Mn$_{2}$CrNbO$_{6}$ [R3] / r2SCAN+U / computed smallest direct gap: 2.57 eV
Li$_{5}$Co$_{3}$As$_{4}$ [P$\bar{4}$2m] / r2SCAN / largest atom-resolved magnetic moment: 1.39 μB / J$_{s}$: 0.18 T / magnitude of the spin polarization at the Fermi level: 5 % / energy of the lowest non-ferromagnetic order relative to the ferromagnetic state: 7 meV per magnetic atom
TlRuO$_{3}$ [R$\bar{3}$], double counting: following, kelvin: 600 / PBEsol+DMFT at 600 K / proportion of states on the magnetic ions at the poorer edge of the DMFT band gap, defined as 0 if the gap is absent or set by a broad band: 0.0 %
BiGaO$_{3}$ [R3c] / HSE06 / heat of formation: -1.48 eV atom⁻¹
Mg$_{3}$Ag [P6$_{3}$/mmc] / r2SCAN / net magnetic moment μ: 0.00 Bohr magnetons per atom
D019 MoCo$_{3}$ [P6$_{3}$/mmc] / PBE / largest atom-resolved magnetic moment: 0.41 μB / J$_{s}$: 0.24 T / magnitude of the spin polarization at the Fermi level: 31 %
Cs$_{2}$NiAs$_{2}$ [C2/m] / HSE06 / computed smallest direct gap: 1.88 eV
TiIrCu [I4mm] / PBE / heat of formation: -0.49 eV atom⁻¹
P$_{2}$Se$_{3}$ (diphosphorus triselenide) [I2$_{1}$3] / r2SCAN with spin-orbit coupling / bandgap computed using r2SCAN with SOC: 1.94 eV
Sr2FeSnO6 [I4/m] / r2SCAN+U / net magnetic moment μ: 0.40 Bohr magnetons per atom
Li$_{2}$TiN$_{2}$ [P$\bar{3}$m1] / PBE / net magnetic moment μ: 0.00 Bohr magnetons per atom
FeO (iron monoxide) [P4$_{2}$/mmc] / r2SCAN+rVV10 / calculated density: 5.26 g cm⁻³ / cohesive energy per atom: 5.17 eV atom⁻¹ / density of states at the Fermi energy: 0.33 per eV per atom; vs lab value: FeO (Fm-3m): cohesive energy 932 kJ/mol (heats of formation); FeO (cubic, Fm-3m): density 5700 kg/m³, or 5.7 g/cm³ (298 K)
IrTeBr [P$\bar{3}$m1] / r2SCAN+rVV10 / energy relative to competing phases: 33 meV/atom
TlFeO2 [No. 46] / r2SCAN+U / energy of the lowest non-ferromagnetic order relative to the ferromagnetic state: -304.1 meV per magnetic atom
Na$_{2}$O$_{2}$·2H$_{2}$O [C2/m] / r2SCAN+rVV10 / calculated density: 2.13 g cm⁻³ / energy relative to competing phases: 71 meV/atom / cohesive energy per atom: 3.46 eV atom⁻¹
PbMnO$_{4}$ [I4$_{1}$md] / r2SCAN+U / largest atom-resolved magnetic moment: 2.62 μB / J$_{s}$: 0.00 T / energy of the lowest non-ferromagnetic order relative to the ferromagnetic state: -1 meV per magnetic atom